formula & space group & system & theory & remark & result \\
\hline
AlPN$_2$ & #12 & - & DFT (LDA) & - & lowest zone-center optical phonon frequency (negative if imaginary) 135.5 cm-1 \\
high cristobalite (SiO$_2$) & - & [001] axis strained by +3.6%, remaining dimensions unchanged & non-SCC DFTB (tight binding) & - & elastic strain energy 13.02 meV atom⁻¹; σ$_{uniaxial}$ (tensile > 0) 7.053 GPa \\
LuGaO$_3$ & #156 & biaxially strained by -3.6% in the (0001) plane, cell otherwise fixed & WC & - & calculated direct gap E$_g$,dir 1.299 eV \\
Co2PtNi & Cmmm & - & PET-OMat-S (machine-learned potential) & - & incompressibility 178 GPa \\
BaY$_2$Zr & #187 & uniaxially strained by +1% along [1$\bar{1}$00] & DFT-PBE & - & average DOS within approximately ±0.2 eV of the Fermi level 1.337 states/eV per atom \\
ordered SnS$_{0.5}$Se$_{0.5}$ & - & sheet, lattice fixed to that of Ge$_2$SSe & DFT (LDA) & - & CBM depth below vacuum 3.43 eV \\
HfScN$_2$ & #129 & - & PET-MAD-S 1.6 (machine-learned potential) & - & cell volume per atom 11.5 Å3/atom \\
Ti2NbN3 & C2/m & - & DFT-PBEsol & - & average DOS within approximately ±0.4 eV of the Fermi level 0.437 states/eV per atom \\
RuNiSi$_4$ & #166 & external pressure of 5 GPa & DFT-PBEsol & - & volumetric change -2.805 % \\
ScAsO$_4$ & #82 & - & DFT-r2SCAN & - & crystal density 2.260 g/cc; mean nearest-neighbour distance 1.723 angstrom; lattice parameter a 5.717 angstrom; c-axis lattice parameter 8.267 angstrom; average As-site bond length (4 nearest neighbors) 1.675 angstrom \\
Ni3Cu3Sn2 & Pm & - & DFT-PBE & - & shortest Sn–X distance (X in the first shell) 2.645 angstrom; longest Sn bond length in the first coordination shell 2.777 angstrom \\
ordered Ga$_{0.375}$Al$_{0.625}$As & #156 & P3m1 configuration, 12% heteroatomic pairs & PW91 & doubtful: it includes the strain energy of another functional's geometry & energy measured from that of the P3m1 ordering with an unlike-pair fraction of 25% -0.411 meV atom⁻¹ \\
B2 CuZr & - & uniaxially strained by -0.5% along [110] & PET-OMat-S (machine-learned potential) & - & cell volume per atom 17.4 Å3/atom \\
Fe$_2$PCl & - & sheet, +1% uniaxial strain along the shortest lattice vector & DFT-PBE & - & magnetization M 1.29 μB/atom \\
Sc$_3$InAlN$_5$ & #107 & - & PET-OMAD-S (machine-learned potential) & - & cell volume per atom 11.0 Å3/atom \\
RuRhAl2 & P4/mmm & -2% uniaxial strain along [110] & PW91 & - & average DOS within approximately ±0.2 eV of the Fermi level 0.418 states/eV per atom; average Fermi velocity 5.393 10⁵ m/s \\
rutile-type WO$_2$ & - & - & DFT (LDA) & - & average DOS within approximately ±0.2 eV of the Fermi level 0.236 states/eV per atom; G$_{VRH}$ 159.5 GPa; Hill Young's modulus E$_H$ 413.2 GPa; elastic modulus C$_{11}$ 481.1 GPa; elastic modulus C$_{12}$ 381.4 GPa; elastic modulus C$_{13}$ 187.0 GPa \\
Fe$_3$SnGe & #160 & - & MACE-MPA-0 (machine-learned potential) & - & formation energy per atom -0.01 eV/atom \\
TiAs & P63/mmc & +1.5% shear strain between [1-100] and [11-20] & DFT-PBEsol & - & average DOS within approximately ±0.2 eV of the Fermi level 0.423 states/eV per atom; elastic strain energy 0.699 meV atom⁻¹; stress in shear 0.888 GPa \\
TaWNi6 & P-6m2 & - & PET-OMat-S (machine-learned potential) & - & incompressibility 236 GPa \\
PbNiCl$_4$ & #12 & - & rev-vdW-DF2 & - & lattice parameter a 11.34 angstrom; unit-cell parameter b 3.737 angstrom; c-axis lattice parameter 7.040 angstrom; crystal density 4.692 g/cc; mean nearest-neighbour distance 2.501 angstrom; conventional unit cell angle β 104.6 degrees \\
CsCoCl$_3$ & #194 & ferromagnetic configuration & r2SCAN+rVV10 & - & magnetization M 0.60 μB/atom \\
Hf4SSe7 & Cm & -1.2% biaxial strain in the (100) plane & MACE-MPA-0+D3(BJ) (machine-learned potential) & - & cell volume per atom 23.1 Å3/atom \\
GaAl$_3$P$_2$As$_2$ & #156 & - & GFN1-xTB (tight binding) & - & cell volume per atom 21.9 Å3/atom \\